Computed values

Crystal  Symmetry  Case  Theory  Remark  Result
reaction Ir(cod)(Cp)* + O* → Ir(cod)* + cyclo[CH(O)CHCHCHCH]* on Ir(111)  -  cod: 1,5-cyclooctadiene  r²SCAN+rVV10//rev-vdW-DF2  this method puts whole depositions too far uphill  ΔE of reaction with adsorbates at infinite separation -2.67 eV
Al(N(CH3)2)(CH3O)* → Al(CH3O)* + N(CH3)2* on the Al-terminated Al3Ta(110) surface  -  -  harmonic transition-state theory on RPBE//rev-vdW-DF2  -  base-10 logarithm of the forward reaction rate constant in s⁻¹ at 200 °C 2.3; base-10 logarithm of the forward reaction rate constant in s⁻¹ at 300 °C 4.3; base-10 logarithm of the forward reaction rate constant in s⁻¹ at 400 °C 5.7; log10 of the backward rate constant in site⁻¹ s⁻¹ at 300 °C and unit coverages 8.8
Ti-site-substituted BaTiO3 in the perovskite structure (6 Zr per 8 f.u.)  -  one quasi-random cell, stress-free, space group P4mm  HSE06 on r²SCAN+rVV10 geometries  not checked against measurements; its symmetry isn't settled  calculated VBM–CBM gap 4.27 eV
cleavage of chlorine from surface-bound MoO2Cl2, with MoO2Cl and Cl both staying adsorbed, on tetragonal MoSi2(112) terminated by silicon  -  -  harmonic transition-state theory on RPBE//rev-vdW-DF2  -  base-10 logarithm of the forward reaction rate constant in s⁻¹ at 200 °C 10.8; base-10 logarithm of the forward reaction rate constant in s⁻¹ at 300 °C 11.1; base-10 logarithm of the forward reaction rate constant in s⁻¹ at 400 °C 11.4; log10 of the reactive sticking coefficient at 300 °C 0.0
sphalerite (ZnS)  -  zinc monovacancy (VZn), in its lowest form at each charge  HSE06 hybrid DFT  not checked against measurements  change in charged-state formation energy at EF = VBM, q = -2, hydrostatic ΔV/V = -1.5% -62 meV; change in charged-state formation energy at EF = VBM, q = -2, hydrostatic ΔV/V = +1.5% 44 meV; change in defect formation energy at -2% biaxial strain in the (001) plane, most favorable orientation, charge state -2, Fermi level at the VBM -197 meV; change in defect formation energy at +2% biaxial strain in the (001) plane, most favorable orientation, charge state -2, Fermi level at the VBM -155 meV; ΔE_form (-1% strain, uniaxial stress ∥ [110], q = -2, EF at VBM, most stable orientation) -102 meV; ΔE_form (+1% strain, uniaxial stress ∥ [110], q = -2, EF at VBM, most stable orientation) -38 meV
C  Fd-3m  Be on C's site, net spin 3 μB at charge +1 and 2 μB at charge 0  HISS  the spin is unsure; such barriers missed their lab check, and real ones can be far lower  classical barrier for hole capture at charge state 0 (configuration-coordinate diagram) 0.00 eV; Marcus hole-capture barrier, q = 0 0.01 eV
HfZrO4  Pc  N on O's site next to a vacancy of O, polar orthorhombic phase, Hf and Zr in alternate (001) planes, charge +1, on the O site with 2 Hf at 2.04 to 2.13 Å and 1 Zr at 2.17 Å and the O site with 2 Hf at 2.13 to 2.25 Å and 2 Zr at 2.13 to 2.26 Å, atom: N with 2 Hf at 2.06 to 2.26 Å, 2 Zr at 2.13 to 2.23 Å and 3 O at 2.59 to 2.67 Å, part of the defect  r2SCAN meta-GGA  -  N Bader charge q (ground state) -1.71 e
indium gallium oxide (amorphous, 3 In per 1 Ga)  -  O atom (bonded to 2 In and 1 Ga; 3.65 Å from the defect) at an O vacancy holding one H (charge +1; as H on metal; the missing O was bonded to 3 In and 1 Ga; nearest metals Ga at 1.7 Å, In at 2.2 Å, In at 2.5 Å, Ga at 3.3 Å and In at 3.4 Å)  r2SCAN meta-GGA  not checked against measurements; a learned potential made the glass; without the cell's charged background, about 0.2 eV higher per unit of positive charge; with the core hole its sign may differ  initial-state O 1s core-level binding energy shift relative to the O average in the defect-free film -0.29 eV; initial-state oxygen 1s core-electron binding energy minus that of the same atom without the defect 0.03 eV
a-In–Ga–Zn–O with cation ratio In:Ga:Zn = 2:1:2  -  12 O atoms (those within 4 Å of the defect) at interstitial H (charge -1; as H on metal; nearest metals Zn at 1.8 Å, In at 1.9 Å, Zn at 2.4 Å, In at 3.3 Å and Zn at 3.4 Å)  r2SCAN meta-GGA  not checked against measurements; a learned potential made the glass; usually not the lowest form at this charge; without the cell's charged background, about 0.2 eV higher per unit of positive charge  average defect-induced change in the initial-state O 1s binding energy of the same atoms -0.14 eV
the reaction AlClF2* → AlF2* + Cl* on Al-terminated RuAl(100)  -  -  optB88-vdW//rev-vdW-DF2  this method puts whole depositions too far uphill  ΔE of reaction with adsorbates at infinite separation 0.54 eV
bixbyite In2O3  Ia-3  interstitial Fe, charge +2, 4 unpaired electrons, no free-carrier scattering, 1e20 defects/cm³  r²SCAN + T-matrix and Boltzmann transport  this method missed its lab check on dopants that give free carriers; the defect's scattering is probably a little low; leaves out scattering by the defect's spin or reorientation; may not be converged in the phonon mesh; rough, as an atom is too loosely held to be harmonic  lattice thermal conductivity κL at 200 K 11.0 W/(m K); lattice thermal conductivity κL at 400 K 6.47 W/(m K); lattice thermal conductivity κL at 600 K 4.81 W/(m K)
O3 on clean MgO(100)  -  coverage 0.71 per nm², intact  HSE06-D3//r²SCAN+rVV10  the gap nearly closes, so it's sensitive to the cell and method  energy of adsorption, negative when adsorption is favorable -0.42 eV